First-principles data

Task: estimate the DFT-HSE06 result for neutral hydrogen at an interstitial site in triclinic Cu$_{11}$CaSi (space group P$\bar{1}$) (cell size N$_{atoms}$ = 26).
Answer: N(E) within ~0.4 eV of E$_{F}$ 0.232 states/eV per atom

Q: What does DFT-PBEsol give for hexagonal InAu$_{2}$La$_{3}$Mg$_{3}$ (space group P$\bar{6}$2m) (remark: without LO-TO splitting)?
A: The ω$_{max}$(Γ) is 255 cm-1.

Q: What does HISS+SOC give for the (11-20) surface of K6O2Se (space group P-31m) (6.9 Å film) (remark: doubtful: it includes the strain energy of another functional's geometry)?
A: The specific surface energy is 0.2 J/m².

Q: What does DFT-r2SCAN give for a neutral Zr vacancy in HfZr4TiSi4 (space group P4/m) (30-atom cell)?
A: The N(E) within ~0.4 eV of E$_{F}$ is 0.733 states/eV per atom.